Calculated properties

Task: estimate the GGA-PBEsol result for ThCr2Si2-type BaCu2S2 (-0.75% [110] uniaxial strain).
Answer: lowest optical-branch frequency at the BZ center (negative for an imaginary mode) 72.97 cm^-1

Task: estimate the PET-OMat-S (machine-learned potential) result for SrP6 (space group No. 221).
Answer: lowest optical-branch frequency at the BZ center (negative for an imaginary mode) -127.8 cm^-1

Q: What does GGA-PBEsol give for Ni3Bi (space group No. 139)?
A: The lowest optical-branch frequency at the BZ center (negative for an imaginary mode) is 112.9 cm^-1.

Task: estimate the r²SCAN result for UGa2 (space group No. 191) (remark: doubtful: the cell's symmetry or starting geometry may have kept it from a lower structure).
Answer: lowest optical-branch frequency at the BZ center (negative for an imaginary mode) 109.4 cm^-1

Task: estimate the GGA-PBEsol result for Sr3NiO4 (space group No. 221) (remark: not the ground state).
Answer: lowest optical-branch frequency at the BZ center (negative for an imaginary mode) -300.7 cm^-1

Q: What does GGA-PBEsol give for BaPtSi3 (space group I4mm) (-4.5% biaxial strain in the (001) plane)?
A: The lowest optical-branch frequency at the BZ center (negative for an imaginary mode) is 123.6 cm^-1.

Q: What does MACE-MPA-0 (machine-learned potential) give for CrMoN2 (space group No. 123)?
A: The lowest optical-branch frequency at the BZ center (negative for an imaginary mode) is -167.3 cm^-1.

Task: estimate the GGA-PBEsol result for ZnNi5 (space group No. 65).
Answer: lowest optical-branch frequency at the BZ center (negative for an imaginary mode) 172.7 cm^-1

Q: What does HSE give for ReNi4 (space group No. 87)?
A: The lowest optical-branch frequency at the BZ center (negative for an imaginary mode) is 172.2 cm^-1.

Q: What does r²SCAN give for CaPdSn (space group No. 14)?
A: The lowest optical-branch frequency at the BZ center (negative for an imaginary mode) is 43.62 cm^-1.

Task: estimate the HSE result for Ag7Pb (space group No. 225).
Answer: lowest optical-branch frequency at the BZ center (negative for an imaginary mode) 49.89 cm^-1

Q: What does PET-MAD-S 1.6 (machine-learned potential) give for Pt5Ge (space group No. 12)?
A: The lowest optical-branch frequency at the BZ center (negative for an imaginary mode) is -38.86 cm^-1.